According to r2SCAN+SOC, tetragonal Fr2ZnF5 [P4/mmm, No. 123] (-2% uniaxial strain along [110]) (remark: doubtful: the average over energy may be far from the value at the Fermi level itself, and can even change the other way) has a DOS within ~0.2 eV of E_F of 0.888 states/eV per atom.
At the WC level, tetragonal CaRu2Sb2 [I4/mmm, No. 139] shows a DOS within ~0.2 eV of E_F of 0.370 states/eV per atom.
At the PBEsol+D3(BJ) level, hexagonal BaGeAs [P-6m2, No. 187] shows a formation energy per atom of -0.7 eV/atom.
At the GFN1-xTB (tight binding) level, hexagonal SiSn [P-6m2, No. 187] (-2% biaxial strain in the (0001) plane) shows a strain energy E_s of 8.055 meV/atom and a mean in-plane normal stress in the tension-positive convention of -2.372 GPa.
According to rSCAN, monoclinic GaAl6Sb3As4 [C2/m, No. 12] has a DOS within ~0.4 eV of E_F of 0.333 states/eV per atom.
According to HSE06 hybrid DFT, cubic MgHfAu2 [Fm-3m, No. 225] has a formation energy per atom of -0.6 eV/atom.
At the GGA-PBEsol level, monoclinic Mg2Sb2SeS3I2 [Cm, No. 8] shows a conduction-band effective mass of 0.32 m0.
According to GGA-PBEsol, orthorhombic Ba2SrO3 [Immm, No. 71] (+1.5% uniaxial strain along [010]) (remark: without LO-TO splitting) has a highest phonon wavenumber at q = 0 (without LO–TO splitting) of 329 cm^-1.
According to r2SCAN+D3(BJ), trigonal CsTiO6Cl [P312, No. 149] has a formation energy per atom of -1.1 eV/atom.
At the GGA-PBEsol level, hexagonal SrRu3Ga2 [P6/mmm, No. 191] shows a wavenumber of the lowest-lying optical phonon at the Brillouin zone centre (negative if imaginary) of -95.67 cm^-1.
According to PET-OMAD-S (machine-learned potential), cubic In4SbN3 [P-43m, No. 215] has a mixing enthalpy with respect to F-43m InSb and F-43m InN of 294.3 meV/atom.
At the r2SCAN+D3(BJ) level, K2TiTeO6 [Fm-3m] (remark: without LO-TO splitting) shows a highest phonon wavenumber at q = 0 (without LO–TO splitting) of 839 cm^-1.
At the HSE06 hybrid DFT level, tetragonal HfWGeSi3 [P4mm, No. 99] shows a DOS within ~0.2 eV of E_F of 0.210 states/eV per atom.
According to r2SCAN meta-GGA, Ba4N2HI [R-3m] (+2.25% uniaxial strain along [0001]) has a strain energy E_s of 2.265 meV/atom and an axial stress under uniaxial loading (tensile positive) of 1.171 GPa.
At the DFT-LDA level, NaLi2Au3C6 [R32] shows a B_0 of 59 GPa.
At the HSE06 hybrid DFT level, cubic ZrRu2In [Fm-3m, No. 225] shows a DOS within ~0.2 eV of E_F of 0.672 states/eV per atom and a ⟨v_F⟩ of 4.219 10⁵ m/s.